Simulation summary

Formula  Space group  Case  Theory  Remark  Result
gas-phase silyl group transfer between RuCl4 and SiH2Cl2 producing Ru(SiHCl2)Cl3 and HCl  -  -  transition-state theory with Eckart tunneling on r2SCAN-D4//ωB97X-D3(BJ)  not checked against measurements; a ground state's spin is unsure; part of the path wasn't followed, so the barrier may be higher; needs a change of spin, so may be far slower; a path in another spin may be far faster  log10 k (k in cm³ molecule⁻¹ s⁻¹, 100 °C, singlet path, high-pressure limit) -23.9; log10 k (k in cm³ molecule⁻¹ s⁻¹, 200 °C, singlet path, high-pressure limit) -21.8; log10 k (k in cm³ molecule⁻¹ s⁻¹, 300 °C, singlet path, high-pressure limit) -20.5; log10 k (k in cm³ molecule⁻¹ s⁻¹, 400 °C, singlet path, high-pressure limit) -19.5
a vacancy of O at the 180° domain wall on (100) in polar orthorhombic (Pca21) ZrO2  -  with the tetragonal pattern reversed and the polar layers in register, charge 0, defect at (0.25, 0.25, 0.25) of the non-polar parent's cell, 4-fold O site, one defect per 51 Å² of wall  LDA on r2SCAN+rVV10 geometries  not checked against measurements  defect binding energy at the domain wall, where positive values favour binding 0.119 eV; abs(E_domain 1 − E_domain 2) of the defect 0.003 eV
zircon-type ZrSiO4  -  interstitial hydrogen, M_tot = 1 μ_B at q = 0, M_tot = 0 μ_B at q = -1, metastable state at q = 0  HISS  one charge is never the lowest (negative U); such values missed their lab check  vertical emission energy for radiative electron capture at charge state 0 0.58 eV; vertical optical ionization energy, electron to the conduction band, initial charge state -1 5.58 eV; vertical transition energy for radiative hole capture, initial charge state -1 1.83 eV; vertical photoionization energy for hole emission from charge state 0 6.83 eV
wurtzite gallium(III) nitride  P6_3mc, #186  interstitial beryllium complexed with gallium-site manganese, ground-state configuration in each charge state  r2SCAN  the pair may not be bound; not checked against measurements  relaxation volume for q = +3, E_F at the VBM 8.8 Å³; V_rel (q = +3, E_F = CBM) 26.0 Å³; gradient of formation energy against tensile biaxial strain, (001) plane, charge +3, p-type limit (E_F at VBM) -230 meV/%; lowest slope of formation energy vs. tensile strain among defect orientations, uniaxial stress along [100], charge +3, Fermi level at the valence band maximum -96 meV/%; maximum strain derivative of the defect formation energy over orientations, uniaxial tension along [100], charge state +3, Fermi level at the VBM -41 meV/%
ScAl  Pm-3m, #221  nickel diffusion via vacancies, substitutional on the Sc site, paired with a Sc vacancy, chemical potentials limited by the elemental phases or spontaneous vacancy formation, competing compounds neglected  optB86b-vdW on r2SCAN geometries  the same calculation in r2SCAN missed its lab check; the whole cell distorts, so it may depend on the cell's size; may not be converged with the cell's size; an upper bound; diffusion in real samples may be far faster  activation energy for diffusion including vacancy formation in the scandium-rich limit 2.76 eV; activation energy for diffusion including vacancy formation in the aluminum-rich limit 1.81 eV
gaseous MnCp(CO)2(CNMe)  -  name: dicarbonyl(cyclopentadienyl)(methyl isocyanide)manganese  ωB97X-D3(BJ)  -  Hirshfeld charge on Mn 0.00 e; cyclopentadienyl Hirshfeld charge q(Cp) 0.03 e; Hirshfeld charge on each CO ligand -0.08 e; summed Hirshfeld atomic charges of the methyl isocyanide ligand 0.13 e
antipolar orthorhombic (Pbca) HfO2 doped with 12.5 cat.% Sc, charge-compensated by oxygen vacancies on 3.12% of the O sites  -  in-plane lattice fixed to the polar phase's (111) plane at 0% biaxial strain, most stable orientation of this phase, one Hf28Sc4O62 special quasirandom structure  r2SCAN+rVV10  -  average AIM (Bader) charge of Sc 2.13 e; average AIM (Bader) charge of Hf 2.72 e; average AIM (Bader) charge of O -1.37 e
an O vacancy near the interface of amorphous ZrO2 on amorphous Al2O3  -  2.0 Å into the amorphous ZrO2 from interface 1, at a site bonded to 3 Zr  TASK  one site in one model; the glass itself may hold the carrier; not converged with the cell's size; the same calculation in HSE06 missed its lab check  thermodynamic transition level ε(0/-1) relative to the valence band maximum of amorphous ZrO2 3.96 eV; thermodynamic transition level ε(-1/-2) relative to the valence band maximum of amorphous ZrO2 4.57 eV
H/Ru(0001) (1 ML, fcc hollow)  -  N atom (in C8H22N2Si; bonded to 2 H, C and Si) of reacted SiH2(NHtBu)2 (turned into C8H23N2Si (with H from the slab, on Ru)), coverage 0.63 × 10¹⁴ cm⁻²  RPBE ΔSCF on r2SCAN+rVV10 geometries  not checked against measurements; other products may be lower  core-level N 1s binding-energy shift (relative to N bonded to H, C and Si in gaseous SiH2(NHtBu)2, after adding the adsorbate-free surface's work function) 2.21 eV
amorphous multicomponent oxide with In, Ga and Zn cations in a mole ratio of 1:2:1  -  O atom (bonded to 3 Ga and 1 Zn; 3.17 Å from the defect) at an O vacancy (charge +2; the missing O was bonded to 1 In and 2 Ga; nearest metals In at 2.4 Å, Ga at 2.4 Å, Zn at 2.7 Å, Zn at 2.8 Å and Zn at 3.0 Å)  r2SCAN  not checked against measurements; a learned potential made the glass; without the cell's charged background, about 0.2 eV higher per unit of positive charge; with the core hole its sign may differ  initial-state chemical shift of the O 1s binding energy from its mean in the defect-free film 0.17 eV; O 1s binding energy shift without final-state effects, relative to the same atom in the absence of the defect -0.01 eV
α-quartz SiO2  P3221  Ge on Si's site next to interstitial H, net spin 1 μB at charge 0 and 0 μB at charge -1  HISS  it has rearranged away from the named sites; one charge is never the lowest (negative U); this method missed its lab check  transition level ε(-1/0) measured from the VBM 5.28 eV; transition level ε(-1/0) measured down from the CBM 3.69 eV
β-silicon nitride  P6_3/m, #176  silicon-site germanium complexed with silicon-site carbon, charge +1, spin 1/2, about C1 symmetry, nucleus: Ge with 4 N at 1.80 to 1.90 Å, part of the defect, 3.34 Å from the atom with the most spin  r2SCAN on HSE06 geometries  -  C_Q(⁷³Ge) -25.5 MHz; net spin within the atom's Voronoi cell -0.001 electrons